Task: estimate the r2SCAN on HSE06 geometries result for the Al_Ge-Ga_Ge associate in tetragonal GeO₂ (charge -1, spin 1/2, about Cs symmetry, nucleus: O with 1 Ge at 1.95 Å, 1 Al at 1.98 Å and 1 Ga at 2.05 Å, with the most spin).
Answer: e²qQ/h for ¹⁷O -6.53 MHz and integrated spin magnetization in the atom's Voronoi volume 0.582 electrons

Q: What does r2SCAN on HSE06 geometries give for Hf_Mg in rock-salt MgO (charge 0, spin 1, about C2h symmetry, nucleus: O with 6 Mg at 2.07 to 2.11 Å, 4.74 Å from the atom with the most spin, mean of 4 alike)?
A: The e²qQ/h for ¹⁷O is 0.37 MHz and the integrated spin magnetization in the atom's Voronoi volume is 0.003 electrons.

Task: estimate the r2SCAN on HSE06 geometries result for the C_O-La_Al associate in alpha-Al₂O₃ (charge -1, spin 1/2, about C1 symmetry, nucleus: O with 4 Al at 1.84 to 2.04 Å, 2.68 Å from the atom with the most spin).
Answer: e²qQ/h for ¹⁷O 2.67 MHz and integrated spin magnetization in the atom's Voronoi volume 0.040 electrons

Q: What does HSE give for the F_O-P_Si associate in zircon-type ZrSiO₄ (charge -1, spin 1/2, about C1 symmetry, nucleus: O with 1 Si at 1.62 Å and 2 Zr at 2.21 to 2.24 Å, 5.65 Å from the atom with the most spin) (remark: this charge is never the stable one; the sign means little, as η is near 1)?
A: The e²qQ/h for ¹⁷O is -2.85 MHz and the nuclear quadrupole coupling asymmetry η is 0.94.